DFT results

[PBEsol ΔSCF on r²SCAN+rVV10 geometries] amorphous HfO2 with 6.7 F per nm², surface Hf atom (bonded to 3 O and 3 F, and to N of the adsorbate; 2.6 Å below the adsorbate-free surface's top heavy atom) beside intact adsorbed HfCp(NMe2)3, coverage 0.84 per nm² (remark: its lab check passed, but had no case like this; one small patch, and a learned potential made the glass; the surface is metastable, as it has a lower form; less sure for a transition metal in a compound): Hf 4f7/2 binding energy shift relative to the substrate peak = 0.60 eV